Calculated properties

We ran the study of a defect in DD-RSH-CAM (with r²SCAN's lattice and size correction) on interstitial H in Na3Cd2SbO6 [C2/m] and found that its formation energy of interstitial H⁺ at the valence-band top, from H2 gas, by DD-RSH-CAM is -2.79 eV.
When the point defect H(i) in K3SbO [P-1] is calculated with the study of a defect in DD-RSH-CAM (with r²SCAN+rVV10's lattice and size correction), the formation energy of interstitial H⁺ at the valence-band top, from H2 gas, by DD-RSH-CAM is -0.12 eV.
We ran the study of a defect in DD-RSH-CAM (with r²SCAN+rVV10's lattice and size correction) on the point defect H(i) in SbO5P [P4/n] and found that its formation energy of interstitial H⁺ at the valence-band top, from H2 gas, by DD-RSH-CAM is -3.96 eV.
When interstitial H in CdAs2O6 [P63/mcm] is calculated with the study of a defect in DD-RSH-CAM (with r²SCAN+rVV10's lattice and size correction), the formation energy of interstitial H⁺ at the valence-band top, from H2 gas, by DD-RSH-CAM is -3.65 eV.
When the point defect H(i) in NbAlO3 [P-62m] is calculated with the study of a defect in DD-RSH-CAM (with r²SCAN's lattice and size correction), the formation energy of interstitial H⁺ at the valence-band top, from H2 gas, by DD-RSH-CAM is 0.70 eV.
We ran the study of a defect in DD-RSH-CAM (with r²SCAN+rVV10's lattice and size correction) on the point defect H(i) in MgBiSrSbO6 [R3] and found that its formation energy of interstitial H⁺ at the valence-band top, from H2 gas, by DD-RSH-CAM is -2.21 eV.
When the point defect H(i) in AlSbO4 [P21212] is calculated with the study of a defect in DD-RSH-CAM (with r²SCAN+rVV10's lattice and size correction), the formation energy of interstitial H⁺ at the valence-band top, from H2 gas, by DD-RSH-CAM is -3.45 eV.
We ran the study of a defect in DD-RSH-CAM (with r²SCAN+rVV10's lattice and size correction) on the point defect H(i) in LaSb3O14P2 [R-3m] and found that its formation energy of interstitial H⁺ at the valence-band top, from H2 gas, by DD-RSH-CAM is -4.45 eV.
When the point defect H(i) in Al2Ge5O13 [C2/c] is calculated with the study of a defect in DD-RSH-CAM (with r²SCAN+rVV10's lattice and size correction), the formation energy of interstitial H⁺ at the valence-band top, from H2 gas, by DD-RSH-CAM is -3.49 eV.
We ran the study of a defect in DD-RSH-CAM (with r²SCAN+rVV10's lattice and size correction) on interstitial H in Mg2InSbO6 [R3] and found that its formation energy of interstitial H⁺ at the valence-band top, from H2 gas, by DD-RSH-CAM is -3.20 eV.